rutile VO2, under 3 GPa pressure | CHGNet 0.3.0 (machine-learned potential) | enthalpy difference ΔH vs. the anatase polymorph -32.21 meV/atom
cubic HfZr2Al (space group Fm-3m, No. 225) | PW91 | density of electronic states g(E) within roughly 0.2 eV on either side of the Fermi level 1.401 states/eV per atom | average electron speed at the Fermi level 2.529 10⁵ m/s